Calculated properties

trigonal CrGe₃Te₅ [P3m1, No. 156] by r2SCAN+rVV10 -> shear elastic modulus 19 GPa, Young's modulus 49 GPa
rhombohedral Ru₂Rh₃ (0001) [R3̄m, No. 166] by RPBE -> energy of nitrogen adsorption with the revised Perdew–Burke–Ernzerhof (RPBE) functional -0.20 eV, energy of oxygen adsorption with the revised Perdew–Burke–Ernzerhof (RPBE) functional 0.42 eV, DFT-RPBE ΔΔE_ads(N − O) -0.62 eV
åkermanite-type Sr₂CoSi₂O₇ by HSE06 -> cell volume per atom 14 A^3/atom
rhombohedral MgCoMnGeO₆ [R3, No. 146], ion: Cu, by: interstitial, directions: 1 by HSE06 (on a learned potential's structures, which DFT didn't relax again where its forces were small, with any size correction from that potential's own relaxations, and in HSE06's lattice) -> HSE06 diffusion barrier for interstitial copper along the most favourable path 1.97 eV
tetragonal Ni₁₀Cu₂Zn₄N₃ [I4/mmm, No. 139] by r2SCAN -> calculated density 8.40 g/cc, decomposition energy (negative if stable) 19 meV atom⁻¹, E_coh per atom 4.07 eV per atom, total density of states (TDOS) at EF 0.35 per eV per atom
Hf5TaPt6In4Sb2 [C2] by r2SCAN -> net magnetization 0.0 Bohr magnetons per atom
rhombohedral Sr₂Pr₂O₅ [R3̄m, No. 166] by r2SCAN -> ΔEf -3.3 eV per atom
FeAs2O4 [P42/mbc], (110) surface by r2SCAN+U+rVV10 -> γ_surf 0.5 J m-2
orthorhombic lithium perchlorate (LiClO₄) [Pnma, No. 62] by r2SCAN -> bulk elastic modulus 30 GPa
hexagonal Ta₄Nb₄Ge₃C₆ (0001) [P6̄m2, No. 187] by r2SCAN -> E_vac − EF 5.6 eV
trigonal NiPt₃ [P3̄m1, No. 164] by r2SCAN -> calculated density 18.49 g/cc, decomposition energy (negative if stable) 9 meV atom⁻¹, E_coh per atom 5.52 eV per atom, total density of states (TDOS) at EF 0.63 per eV per atom
LiScCuAl [F-43m] by r2SCAN -> cell volume per atom 15 A^3/atom
monoclinic La₄Ga₂AsN₅ [C2/c, No. 15] by r2SCAN+rVV10 -> cell volume per atom 18 A^3/atom
hexagonal AuMoN₂ (202̄3) [P6₃/mmc, No. 194] by PBEsol -> γ_surf 2.0 J m-2
triclinic Na₂₀Ag₄PbGe₇Se₂₈ [P1, No. 1] by HSEsol -> cell volume per atom 25 A^3/atom
monoclinic Mn₄CrO₈ [C2/m, No. 12] by r2SCAN+U -> computed band gap 1.1 eV
trigonal La₉C₄₈O₈ [P3̄m1, No. 164] by r2SCAN+rVV10 -> calculated density 4.14 g/cc, decomposition energy (negative if stable) 36 meV atom⁻¹, E_coh per atom 7.43 eV per atom, total density of states (TDOS) at EF 0.32 per eV per atom
tetragonal DyFeSi [P4/nmm, No. 129], compare: mixture by PBEsol (remark: 4f moments left out) -> PBEsol max. site moment 0.00 μ_B
rhombohedral NaYZn(SO₄)₃ [R3c, No. 161] by HSE06 -> computed band gap 6.6 eV
ZrMo3N6 [Pmn21] by r2SCAN -> cell volume per atom 11 A^3/atom
monoclinic Bi₂HgO₄ [C2/m, No. 12] by r2SCAN+rVV10 -> ΔEf -1.1 eV per atom
orthorhombic Ti₅N₆ [Cmmm, No. 65] by r2SCAN, with faces that a learned potential relaxed and DFT didn't -> formation energy of a 5 nm nanoparticle from MLIP-relaxed slabs (no DFT relaxation) -1.615 eV per atom
PbAl2O4 [Cm] by r2SCAN, of the electrons alone, at long wavelengths -> birefringence 0.028, optical index n 1.926; vs observed: PbAl2O4 (phase not stated): refractive index 1.85 (at 589 nm, least principal value)
phenacite-type lithium molybdate by HSE06 -> net magnetization 0.0 Bohr magnetons per atom
orthorhombic Sr₂YAlO₅ (141) [Imma, No. 74] by r2SCAN (remark: may be polar) -> γ_surf 1.2 J m-2
La3Bi5O8I4Cl4 [Pmm2] by r2SCAN -> ε_elec from r2SCAN 5.35
orthorhombic GdAuO₃ (100) [Pbcm, No. 57] by r2SCAN -> ionization potential (IP) 5.5 eV
triclinic KFeGe₂SiO₈ [P1̄, No. 2] by r2SCAN+U -> net magnetization 0.0 Bohr magnetons per atom
rhombohedral barium cyanamide (BaCN₂) [R3̄m, No. 166] by r2SCAN -> net magnetization 0.0 Bohr magnetons per atom
orthorhombic Mg₃AlSb₂P (100) [C222₁, No. 20] by r2SCAN+rVV10 -> γ_surf 0.6 J m-2
Li2Zn3S4 [P-42m] by r2SCAN -> shear elastic modulus 34 GPa, Young's modulus 86 GPa
CsBe4P3 [P4/mmm], wavelength: 589 by HSE06 with independent particles -> HSE06 high-frequency dielectric constant in the independent-particle approximation 7.35